{"formula": "V16MnZn7O48 (001)", "sg": "C2/m", "xc": "r²SCAN", "ionization energy [eV]": 6.1}